Computed values

| formula | space group | system | functional | remark | result | lab value |
|---|---|---|---|---|---|---|
| La12Ni23Rh36Pd | P-6m2 | - | r²SCAN | - | magnetic moment per atom 0.00 μB per atom | - |
| Cu8Hg4TcSi3Te8Se8 | C2 | - | r2SCAN+rVV10 | - | average volume per atom 24.9 Å3/atom | - |
| Cu2LiSbS4 | I-42m, no. 121 | - | r²SCAN | - | formation enthalpy -0.54 eV/atom | - |
| Ca7PbZn24O32 | P1 | no spin | B3LYP | - | density ρ 4.89 g/cm^3 | - |
| La4As3 | I-43d | - | r2SCAN+rVV10 | - | theoretical band gap Eg 0.00 eV | band gap 0 eV (anti-Th3P4 type, a metal, no gap) |
| yellow-phase SnCsI3 (111) surface | - | - | r2SCAN+rVV10 | perhaps lowered by a distortion | E_surf 0.22 J m⁻² | - |
| SmGeO | R-3m, no. 166 | - | DD-r2SCANH | 4f levels left out | theoretical band gap Eg 1.42 eV | - |
| FeTb16P15 | Im-3m, no. 229 | - | PBEsol | - | rigidity modulus 57 GPa; elastic modulus 141 GPa | - |